Ag substituting for Zn in CdHgZn2S4 (space group P-42m) (1 in 8) was studied in r²SCAN, where its substitutional energy equals 2.43 eV.
Within BLYP, the (001) surface of NaHF2 (space group Pnnm) (6.9 Å film) is found to have an ionization potential (IP) of 8.21 eV.
Within MACE-MPA-0 (machine-learned potential), Ba3TcO6 (space group C2/m) is found to have an E_form of -2.39 eV/atom.
Within r²SCAN, the (10-10) face of heterogenite-3R (HCoO2) (4.9 Å thick layer) is found to have a film thickness measured between the outermost atomic centers of 5.498 angstrom and a min. internuclear distance of 0.977 angstrom.
A neutral zinc-site vacancy (VZn) in Pt2CuZn (space group R-3m) (36-atom supercell) was studied in PBEsol (remark: doubtful: it relaxed to a cell whose proportions differ from the given one's by over 8%), where its electronic DOS in a window of about ±0.4 eV centered on the Fermi energy equals 0.469 states/eV per atom.
a (001)-oriented Rh5NiIn6 surface (space group P2/m) (13.7 Å thick layer) was studied in r²SCAN, where its electronic DOS in a window of about ±0.2 eV centered on the Fermi energy equals 0.402 states/eV per atom.
Within SevenNet-0 (machine-learned potential), Rb2NiSb2 (space group Cmcm) (remark: without LO-TO splitting) is found to have a highest-frequency Γ mode without LO–TO splitting of 172 cm^-1.
A manganese-for-magnesium substitution (MnMg) in rock-salt MgSe (substituted fraction x = 1/27) was studied in r²SCAN, where its calculated largest energy gap near the Fermi level equals 2.106 eV and its calculated energy of the lowest unoccupied state relative to the highest occupied state equals 2.106 eV. In the lab, undoped MgSe (zincblende, F-43m) shows a band gap of 4.0 eV.
Within EAM (force field), a (0001)-oriented TiMo4 surface (space group R-3m) (18.1 Å thick layer) is found to have a specific surface energy of 2.76 J m-2.
A molybdenum-for-silver substitution (MoAg) in wurtzite-stannite Ag2HgSnSe4 (substituted fraction x = 1/8) was studied in r2SCAN+D3(BJ), where its net magnetic moment of the simulation cell (spin only) equals 1 μ_B and its maximum site-projected spin moment equals 0.794 μ_B.
Within r²SCAN, a free-standing 2D crystal of VSe2 is found to have an EA of 5.31 eV.
An iron-for-copper substitution (FeCu) in NbPd6Cu (space group P4/mmm) (substituted fraction x = 1/4) was studied in PBEsol, where its electronic DOS in a window of about ±0.4 eV centered on the Fermi energy equals 0.710 states/eV per atom, its electron spin polarization in an energy window around EF equals -4.28 %, its net magnetic moment of the simulation cell (spin only) equals 4.155 μ_B and its maximum site-projected spin moment equals 3.379 μ_B.
Ni2CuAl5 (space group P2) was studied in OFR2, where its electronic DOS in a window of about ±0.4 eV centered on the Fermi energy equals 0.305 states/eV per atom.
In8As2PSb5 (space group Cm) was studied in PET-MAD-S 1.6+D3(BJ) (machine-learned potential), where its G_Hill equals 21.63 GPa, its Young's modulus E in the Hill approximation equals 56.66 GPa, its frequency of the highest optical mode at Γ in the computed cell equals 298.4 cm^-1, its ΔE_mix vs. Cm In8P3Sb5 and Cm In8As3Sb5 equals -0.135 meV/atom, its νH equals 0.310 and its hardness (Vickers, empirical estimate) equals 3.266 GPa.
Ta2Ti2Mo5 (space group Fmm2) was studied in PBEsol, where its E_form equals -0.11 eV/atom.
Within r2SCAN+rVV10, neutral iron on the lanthanum site (FeLa) in La2FeSnO6 (space group R-3) (40-atom supercell) (remark: not the ground state; doubtful: the run may have ended in a false, metastable or unconverged electronic or spin state) is found to have a maximum site-projected spin moment of 3.672 μ_B.
Within r²SCAN, an arsenic-for-selenium substitution (AsSe) (site 3 of 3) in Mg4Zn4S5Se3 (space group P3m1) (substituted fraction x = 1/9) is found to have an a of 3.965 angstrom, a c-axis length of 26.26 angstrom, an average distance from the dopant site to its 4 nearest neighbors of 2.561 angstrom and a relative change in volume per atom of 0.150 %.
Within LDA, BaTa2O6 (space group P-31m) is found to have an E_form of -3.33 eV/atom.
Within HSE06, a (0001) film of AcAt3 (about 12 Å thick) is found to have an ionization potential (IP) of 6.02 eV.
Within SevenNet-l3i5 (machine-learned potential), MgHfO3 (space group R-3) is found to have a K0 of 143 GPa.
Within HSE06, a neutral indium-site vacancy (VIn) (12-fold site) in IrIn3 (space group Cmcm) (24-atom cell, In-rich growth conditions) (remark: doubtful: it includes the strain energy of another functional's geometry) is found to have a defect formation enthalpy ΔHf of 1.34 eV.
A bromine-for-chlorine substitution (BrCl) in K4MnCl6 (space group Im-3m) (substituted fraction x = 1/18) was studied in PBEsol, where its substitutional energy equals 0.32 eV.
a (001)-oriented K2IrCl2Br4 surface (space group C2/m) (11.7 Å thick layer) was studied in TASK, where its electronic DOS in a window of about ±0.2 eV centered on the Fermi energy equals 0.581 states/eV per atom, its electron spin polarization in an energy window around EF equals -97.45 % and its maximum site-projected spin moment equals 0.650 μ_B.
Within r²SCAN, a carbon-for-aluminum substitution (CAl) in TiSi2-type RuAl2 (substituted fraction x = 1/32) is found to have a substitutional energy of 4.62 eV.
Within MACE-MPA-0 (machine-learned potential), a neutral phosphorus-site vacancy (VP) (site 2 of 4) in Ta3NbP4 (space group Pmm2) (32-atom cell, μi = μi(pure element)) is found to have a defect formation enthalpy ΔHf of 3.34 eV.
a (010)-oriented PtNi2Cu3 surface (space group Cm) (5.2 Å thick layer) was studied in r²SCAN (remark: doubtful), where its workfunction equals 4.61 eV.
Within MS-B86bl, InAuAs2 (space group P-1) is found to have a V/N of 22.0 Å3/atom.
Within LDA, a (110)-oriented half-Heusler TiRhSb surface (4.3 Å thick layer) (remark: doubtful: it includes the strain energy of another functional's geometry) is found to have a specific surface energy of 1.78 J m-2.
YPt2Ge (space group Pnma) was studied in r²SCAN, where its E_form equals -1.11 eV/atom.
Within PBEsol, a cadmium-for-cobalt substitution (CdCo) in Co2ZrSi2 (space group I4/mmm) (dopant: Cd, 25%) is found to have an electronic DOS in a window of about ±0.4 eV centered on the Fermi energy of 0.605 states/eV per atom.
Within WC, Hf2MoRu (space group P4/mmm) is found to have an electronic DOS in a window of about ±0.4 eV centered on the Fermi energy of 0.880 states/eV per atom.
Within MS1, BaPb4TeS4 (space group Imm2) is found to have a mh* (harmonic average over directions) of 0.137 m_e.